crystal  case  theory  remark  surface energy [J m⁻²]
(100) surface of body-centred tetragonal (P42/mnm) ZnO  Δμ_H2O = -1.0 eV relative to a free H2O molecule at 0 K, lowest-energy termination found  r2SCAN+rVV10  this method missed its lab check  0.82